First-principles data

r2SCAN with spin–orbit coupling predicts that monoclinic Cs3AlTi2O7 in C2/c has a valence-band spin-splitting energy of 0.00 meV, a linear-in-k valence-band spin-splitting parameter of 0.00 eV Å, a spin-orbit-induced spin splitting in the conduction band of 0.00 meV and a spin-splitting strength α in the conduction band of 0.00 eV Å.
r2SCAN+rVV10 gives tetragonal BiScSe in P4/nmm a magnitude of the Sc quadrupole coupling constant of 5.59 MHz, a highest Sc NQR frequency of 1.20 MHz, a zz component of the Se electric-field-gradient tensor in its principal axis system of -2.01 ×10²¹ V/m² and an electric field gradient asymmetry η at the selenium nucleus of 0.00.
r2SCAN+U predicts that tetragonal SrLaMn2O6 (half-doped LSMO) in I-42m has a partial DOS of Sr 4d states at EF per eV and Sr atom of 0.003, a partial DOS of La 5d states at EF per eV and La atom of 0.006, a partial DOS of La 4f states at EF per eV and La atom of 0.002, a partial DOS of Mn 3d states at EF per eV and Mn atom of 0.32 and a partial DOS of O 2p states at EF per eV and O atom of 0.066.
r2SCAN+rVV10 predicts that triclinic HgAl2TeSe3 in P1 has a 5d orbital population per Hg atom (occupied states) of 10, a band center ε_5d − E_VBM of occupied Hg states of -6.35 eV, a 3p orbital population per Al atom (occupied states) of 1.7, a 5s orbital population per Te atom (occupied states) of 1.7, a band center ε_5s − E_VBM of occupied Te states of -10.46 eV and a 5p orbital population per Te atom (occupied states) of 4.5.
r2SCAN gives hexagonal Ca2LaCu6 in P6/mmm an elastic constant C11 of 108 GPa, an elastic constant C12 of 65.1 GPa, an elastic constant C13 of 45.8 GPa, an elastic constant C33 of 66.0 GPa and an elastic constant C44 of 21.4 GPa.
r2SCAN predicts that tetragonal YZrAu4 in P4/mmm (remark: metallic, and in good metals electrons carry most of the heat) has a K/G of 2.78, a longitudinal sound velocity of 3.81 km/s, a shear wave velocity of 1.88 km/s, an average sound speed v_avg of 2.11 km/s, a Debye temperature (ΘD) of 233 K and a glass limit of κ_lat of 0.58 W/mK.
r2SCAN gives tetragonal Sr2Zn4AlGe3 in P-4m2 a bare Drude plasma energy of 4.32 eV, a lowest unscreened intraband plasma energy over electric-field directions of 1.34 eV, a lowest-energy plasmon of 13.51 eV, a solar energy absorption of an opaque layer of 46 %, a T_vis of a 10 nm film of 22 % and a spectral width of the hyperbolic regime of 0.26 eV.
r2SCAN gives Zr3Au2 in P4/mmm a Re εr at 633 nm wavelength of -6.6 and an absorptive part ε2 of the complex permittivity for 633 nm light of 16.
r2SCAN predicts that Ra3Ni2H12 in P-3m1 has an average Bader volume of Ra of 31.0 Å^3, an average Bader volume of Ni of 11.4 Å^3 and an average Bader volume of H of 9.5 Å^3.
r2SCAN+U predicts that RbNa7Co2O6 in C2/m has a G-modulus of 22.0 GPa, a Young's modulus of 57.7 GPa, a transverse contraction ratio of 0.31, a theoretical density of 3.06 g/cm^3, a bulk modulus B of 50.6 GPa and an elastic anisotropy (universal index) of 0.96.
r2SCAN predicts that orthorhombic LaNiIn3 in Pnma has a V/N of 23.0 Å3/atom.
r2SCAN+rVV10 gives monoclinic AuRhTe4 in C2/m an absorption cross section per unit volume of a small sphere in water from 400 to 700 nm of 14 μm²/μm³ and an absorption cross section per unit volume of a small sphere in water from 700 to 1350 nm of 3.0 μm²/μm³.
r2SCAN predicts that orthorhombic Sr3Au5 in Cmcm (remark: metallic, and in good metals electrons carry most of the heat) has a K/G of 2.19, a longitudinal sound velocity of 2.56 km/s, a shear wave velocity of 1.37 km/s, an average sound speed v_avg of 1.53 km/s, a Debye temperature (ΘD) of 153 K and a glass limit of κ_lat of 0.33 W/mK.
r2SCAN gives monoclinic Sr2AlSn3 in Cm a resistivity–mean free path product along the worst axis of 35.9 ×10⁻¹⁶ Ω m².
r2SCAN+rVV10 gives Ba2Ca2Bi2S in I4/mmm a me* of 0.25 m_e.
r2SCAN+rVV10 predicts that monoclinic MgSn5Br12 in C2/m has an average Bader charge of Mg of 1.72 e, an average Bader charge of Sn of 1.18 e and an average Bader charge of Br of -0.63 e.